Simulation summary

According to r2SCAN ΔSCF on r2SCAN+rVV10 geometries, a surface O atom (bonded to 2 Zn, and to Hf of the adsorbate; accepting an H bond from O; 1.7 Å below the adsorbate-free surface's top heavy atom) beside the adsorbed product of the step O-H* + O-Hf(NMe2)3* → (O)2Hf(NMe2)2* + HNMe2 (earlier: Hf(NMe2)4 binds at O-H and loses NMe2 as HNMe2) on amorphous InGaZnO4 with 6.9 OH per nm² (coverage 0.86 per nm²) (remark: its lab check passed, but had no case like this; one small patch, and a learned potential made the glass; the surface is metastable, as it has a lower form; the product may have lower forms) has a core-level O 1s binding energy (from the vacuum level of the adsorbate-free surface, calibrated to one measured line) of 534.36 eV, a core-level O 1s binding-energy shift (relative to the substrate's own line) of -0.18 eV, an initial-state part of the O 1s shift (relative to the substrate's own line) of -0.31 eV and a final-state (screening) part of the O 1s shift (relative to the substrate's own line) of 0.13 eV.

At the HSE06 ΔSCF on r2SCAN+rVV10 geometries level, a surface O atom (bonded to Si, and to Si of the adsorbate; accepting an H bond from O; 0.1 Å above the adsorbate-free surface's top heavy atom) beside the adsorbed product of the step O-H* + SiH3(NiPr2) → O-SiH3* + HNiPr2 on SiO2(0001) (α-quartz, 9.7 geminal silanols/nm²) (surface coverage 0.70 nm⁻²) (remark: its lab check passed, but had no case like this; the product may have lower forms) shows a core-level O 1s binding energy (from the vacuum level of the adsorbate-free surface, calibrated to one measured line) of 538.10 eV and a core-level O 1s binding-energy shift (relative to the substrate's own line) of 0.12 eV.

According to HSE06 ΔSCF on r2SCAN+rVV10 geometries, an O atom (in C2H3O2; bonded to C, and to Al of the surface) of reacted acetic acid (split into C2H3O2 (on Al) and H (on O)) on bare amorphous Al2O3 substrate (surface coverage 0.90 nm⁻²) (remark: one small patch, and a learned potential made the glass; other products may be lower) has a core-level O 1s binding energy (from the vacuum level of the adsorbate-free surface, calibrated to one measured line) of 538.03 eV and a core-level O 1s binding-energy shift (relative to the substrate's own line) of 1.21 eV.

According to LAK ΔSCF on r2SCAN geometries, an added O atom (bonded to 6 Ti at 2.13 to 2.25 Å; 1.2 Å into the electrode from the electrode's outer plane that the polarization points towards) at O on N's site (1.2 Å into the electrode from the electrode's outer plane that the polarization points towards) in a stack of orthorhombic Hf0.5Zr0.5O2 between TiN(111) electrodes (remark: atoms' shifts narrowly missed their lab check; one small model of the interface; the stack's own moments are left out) has a core-level O 1s binding energy (from the Fermi level, calibrated to one measured line) of 531.76 eV.

According to r2SCAN ΔSCF on r2SCAN+rVV10 geometries, a surface O atom (bonded to 3 Zr, and to Hf of the adsorbate; 0.5 Å below the adsorbate-free surface's top heavy atom) beside the adsorbed product of the step Hf(NMe2)3* → Hf(NMe2)2* + NMe2* (earlier: Hf(NMe2)4 dissociates at its bond to NMe2) on bare monoclinic ZrO2(-111) (coverage 0.75 per nm²) (remark: its lab check passed, but had no case like this; the product may have lower forms) has a core-level O 1s binding energy (from the vacuum level of the adsorbate-free surface, calibrated to one measured line) of 536.00 eV, a core-level O 1s binding-energy shift (relative to the substrate's own line) of 0.85 eV, an initial-state part of the O 1s shift (relative to the substrate's own line) of 0.79 eV and a final-state (screening) part of the O 1s shift (relative to the substrate's own line) of 0.06 eV.

At the HSE06 ΔSCF on r2SCAN+rVV10 geometries level, a surface O atom (bonded to H and 2 Zn; accepting an H bond from O; 0.2 Å above the adsorbate-free surface's top heavy atom) beside reacted ZnEt2 (split into C2H5Zn (on O) and C2H5 (on Zn)) on hydroxylated wurtzite ZnO(0001), with 5.6 bridging OH per nm² (coverage 0.92 per nm²) (remark: its lab check passed, but had no case like this; the slab has an unscreened polarization field; the slab's own field lowers the top's lines by roughly 0.2 eV against the substrate's; other products may be lower) shows a core-level O 1s binding energy (from the vacuum level of the adsorbate-free surface, calibrated to one measured line) of 534.48 eV and a core-level O 1s binding-energy shift (relative to the substrate's own line) of 1.36 eV.

According to HSE06 ΔSCF on r2SCAN+rVV10 geometries, a surface O atom (bonded to 3 Hf, and to Mo of the adsorbate; 1.2 Å below the adsorbate-free surface's top heavy atom) beside intact adsorbed Mo(NtBu)2(NMe2)2 on (-111)-oriented monoclinic HfO2 after surface hydroxylation (2.3 × 10¹⁴ terminal and 2.3 × 10¹⁴ bridging OH groups/cm²) (surface coverage 0.57 nm⁻²) (remark: its lab check passed, but had no case like this) has a core-level O 1s binding energy (from the vacuum level of the adsorbate-free surface, calibrated to one measured line) of 534.70 eV and a core-level O 1s binding-energy shift (relative to the substrate's own line) of -0.50 eV.

According to HSE06 ΔSCF on r2SCAN+rVV10 geometries, an O atom (in ClMoO2; bonded to Mo, and to Ti of the surface) of reacted MoO2Cl2 (split into ClMoO2 (on O and Ti) and Cl (on Ti)) on clean rutile TiO2(110) surface (surface coverage 0.87 nm⁻²) (remark: its lab check passed, but had no case like this; other products may be lower) has a core-level O 1s binding energy (from the vacuum level of the adsorbate-free surface, calibrated to one measured line) of 537.05 eV and a core-level O 1s binding-energy shift (relative to the substrate's own line) of 0.91 eV.

According to HSE06 ΔSCF on r2SCAN+rVV10 geometries, an O atom (bonded to C, and to Ga of the surface; accepting an H bond from O) of intact adsorbed hexafluoroacetylacetone (enol) on bare β-Ga2O3(010) (coverage 0.73 per nm²) (remark: its lab check passed, but had no case like this; the surface is metastable, as it has a lower form; at best metastable, as a reacted form is lower; a bond of the surface opens) has a core-level O 1s binding energy (from the vacuum level of the adsorbate-free surface, calibrated to one measured line) of 538.36 eV and a core-level O 1s binding-energy shift (relative to the substrate's own line) of 2.07 eV.

According to PBEsol ΔSCF on r2SCAN+rVV10 geometries, an O atom (in C2H3O2; bonded to C, and to Y of the surface) of reacted acetic acid (split into C2H3O2 (on Y) and H (on O)) on bixbyite Y2O3(111) fluorinated to 3.1 bridge-bonded F atoms nm⁻² (surface coverage 0.52 nm⁻²) (remark: its lab check passed, but had no case like this; other products may be lower) has a core-level O 1s binding energy (from the vacuum level of the adsorbate-free surface, calibrated to one measured line) of 536.84 eV and a core-level O 1s binding-energy shift (relative to the substrate's own line) of 2.62 eV.

According to LAK ΔSCF on r2SCAN geometries, an O atom (bonded to 3 Hf at 2.02 to 2.12 Å; 2.2 Å from the defect's centre; 3.8 Å into the monoclinic HfO2(010) from the electrode's outer plane) at an O vacancy (1.9 Å into the monoclinic HfO2(010) from the electrode's outer plane) in a stack of W(110)/m-HfO2(010)/W(110) MIM structure with 5.6 added oxygen atoms per nm² (remark: atoms' shifts narrowly missed their lab check; one small model of the interface; the oxide's binding energies are probably too high) has a core-level O 1s binding energy (from the Fermi level, calibrated to one measured line) of 530.62 eV.

According to PBEsol ΔSCF on r2SCAN+rVV10 geometries, an O atom (bonded to C and Si; one of 2 alike) of intact adsorbed Si(OEt)4 on clean (0001) surface of β-Si3N4 (surface coverage 0.67 nm⁻²) (remark: its lab check passed, but had no case like this; the surface is metastable, as it has a lower form; partly dissociated, with a bond stretched by over 18%) has a core-level O 1s binding energy (from the vacuum level of the adsorbate-free surface, calibrated to one measured line) of 537.89 eV.